Simulation summary

formula & theory & remark & distance in the product between the formerly bonded I and H atoms [angstrom] & Mayer bond order between the formerly bonded I and H atoms in the product & r(Pt–I) for the bond formed in the product [angstrom] & MBO(Pt–I) for the new bond in the product & r(Pt–H) for the bond formed in the product [angstrom] & MBO(Pt–H) for the new bond in the product \\
\hline
oxidative addition reaction Pt(PF$_3$)$_3$ + HI → PtHI(PF$_3$)$_3$ in the gas phase & ωB97X-D3(BJ) & the path may end in a higher isomer of the product & 4.25 & 0.12 & 2.68 & 0.55 & 1.57 & 0.78 \\